DFT results

* magnesium bromide, isolated sheet: DFT (PBEsol) lattice parameter along the a axis 3.812 Å, average nearest-neighbour interatomic distance 2.666 Å, vertical distance between the top and bottom atoms 3.009 Å, mean Br–neighbor distance (3 nearest neighbors) 2.666 Å
* lithium bismuthide, (0001) surface slab, ≈8-Å-thick layer: DFT (PBE) lattice parameter along the a axis 4.800 Å, average nearest-neighbour interatomic distance 2.728 Å, vertical distance between the top and bottom atoms 6.648 Å
* Sc2AlN3 [Immm], under -1.5% of biaxial strain in the (001) plane ({110} on the underlying cubic axes): DFT (PBEsol) lattice parameter along the a axis 3.015 Å, cell length b 4.353 Å, c 9.223 Å
* Cd4Hg2SSe5 [No. 156], P on the Se site (P_Se) (site 5 of 5), 1 of 15 replaced: r2SCAN meta-GGA lattice parameter along the a axis 4.309 Å, c 21.18 Å, average nearest-neighbor distance at the 4-coordinate dopant site 2.494 Å, atomic volume change ΔΩ/Ω0 -0.759 %